r2SCAN+rVV10 gives a B atom (in BH4; bonded to 4 H, and to Hf of the surface) of reacted B2H6 (split into BH2 (on Hf and O) and BH4 (on Hf)) on clean monoclinic HfO₂(001) surface (θ = 0.95 nm⁻²) (remark: the surface is metastable, as it has a lower form; other products may be lower) a shortest bond length B-H of 1.19 Å, a longest bond length B-H of 1.24 Å, a bond length B-Hf (to the surface) of 2.32 Å and a height above the adsorbate-free surface's top heavy atom of 1.0 Å.